Compound & Space group & Theory & Result \\
\hline
tetragonal Ni$_{5}$Pd$_{3}$ & #123 & DFT-PBEsol & electrical resistivity along the a axis at 300 K 3.8 uOhm cm; resistivity parallel to c at 300 K 4.7 uOhm cm \\
tetragonal ScSn$_{2}$ & #141 & DFT (r2SCAN) & electrical resistivity along the a axis at 300 K 24 uOhm cm; resistivity parallel to c at 300 K 66 uOhm cm \\
tetragonal Sc$_{3}$MgZn$_{4}$ & #139 & DFT (r2SCAN) & electrical resistivity along the a axis at 300 K 26 uOhm cm; resistivity parallel to c at 300 K 23 uOhm cm \\
orthorhombic Sc$_{3}$Cu$_{4}$Ge$_{4}$ & #71 & DFT (r2SCAN) & electrical resistivity along the a axis at 300 K 14 uOhm cm; ρ (I ∥ b) at 300 K 19 uOhm cm; resistivity parallel to c at 300 K 35 uOhm cm \\
orthorhombic BaPd & #63 & DFT (r2SCAN) & electrical resistivity along the a axis at 300 K 52 uOhm cm; ρ (I ∥ b) at 300 K 46 uOhm cm; resistivity parallel to c at 300 K 24 uOhm cm \\
hexagonal Cu$_{6}$ZnGa & #187 & DFT (r2SCAN) & electrical resistivity along the a axis at 300 K 5.2 uOhm cm; resistivity parallel to c at 300 K 3.5 uOhm cm \\
C36 NbZn2 & P63/mmc & DFT (r2SCAN) & electrical resistivity along the a axis at 300 K 36 uOhm cm; resistivity parallel to c at 300 K 37 uOhm cm \\
trigonal Y$_{2}$PdPt$_{3}$Al$_{2}$ & #156 & PBEsol+SOC & electrical resistivity along the a axis at 300 K 18 uOhm cm; resistivity parallel to c at 300 K 37 uOhm cm \\
orthorhombic CaIrSn$_{2}$ & #63 & DFT (r2SCAN) & electrical resistivity along the a axis at 300 K 16 uOhm cm; ρ (I ∥ b) at 300 K 35 uOhm cm; resistivity parallel to c at 300 K 21 uOhm cm \\
tetragonal NiIr$_{8}$ & #139 & DFT (r2SCAN) & electrical resistivity along the a axis at 300 K 16 uOhm cm; resistivity parallel to c at 300 K 14 uOhm cm \\
La3Te2S & P-3m1 & PBEsol+SOC & electrical resistivity along the a axis at 300 K 37 uOhm cm; resistivity parallel to c at 300 K 31 uOhm cm \\
ScAg2 & I4/mmm & DFT (r2SCAN) & electrical resistivity along the a axis at 300 K 9.0 uOhm cm; resistivity parallel to c at 300 K 9.8 uOhm cm \\
Y2VIr3 & R-3m & PBEsol+SOC & electrical resistivity along the a axis at 300 K 30 uOhm cm; resistivity parallel to c at 300 K 17 uOhm cm \\
tetragonal LaPd$_{2}$Al$_{2}$ & #129 & DFT (r2SCAN) & electrical resistivity along the a axis at 300 K 42 uOhm cm; resistivity parallel to c at 300 K 120 uOhm cm \\
orthorhombic TiAsTe & #71 & DFT (r2SCAN) & electrical resistivity along the a axis at 300 K 33 uOhm cm; ρ (I ∥ b) at 300 K 80 uOhm cm; resistivity parallel to c at 300 K 63 uOhm cm \\
hexagonal YPdSn & #189 & DFT (r2SCAN) & electrical resistivity along the a axis at 300 K 38 uOhm cm; resistivity parallel to c at 300 K 20 uOhm cm \\